Task: estimate the PBE+D3(BJ) result for a sheet of HfSSe (two layers, turned 180°, S over S).
Answer: cell length a 3.665 angstrom, ⟨dNN⟩ 2.582 angstrom, height difference Δz between the highest and lowest atoms 9.064 angstrom and spacing d between monolayer centers in the bilayer 6.032 angstrom

Q: What does DFT (PBEsol) give for LaScAg2O4 (P2/c) (2 + 2 superlattice)?
A: The electron effective mass is 0.67 mₑ.

Task: estimate the HSE06@PBE result for a sheet of PbBr2 (two layers, parallel, Br over a deeper Br).
Answer: CBM depth below vacuum 4.04 eV

Q: What does DFT (PBE) give for SnSiO4 (Pmn21)?
A: The electron effective mass is 0.30 mₑ.